First-principles data

Compound & Case & Functional & Remark & Mean distance between tantalum and its coordinating neighbours [angstrom] & Effective coordination number of Ta & Mean distance between aluminum and its coordinating neighbours [angstrom] & Effective coordination number of Al \\
\hline
brookite TiO2 with 4 Al for Ti and 4 Ta for Ti in 8 formula units & lowest arrangement found, stress-free, space group Pca21 & r2SCAN+rVV10 & not checked against measurements; the brookite cell's phonons weren't tested & 1.970 & 5.7 & 1.909 & 6 \\